Calculated properties

Crystal & Symmetry & Functional & Remark & Mixing energy relative to LuHOSe and ScHOSe in the P21/m structure [meV atom⁻¹] \\
\hline
H$_4$LuO$_4$Sc$_3$Se$_4$ & Cm & AM05 & doubtful: it includes the strain energy of another functional's geometry & 2.897 \\
H$_4$Lu$_3$O$_4$ScSe$_4$ & Cm & AM05 & doubtful: it includes the strain energy of another functional's geometry & 3.114 \\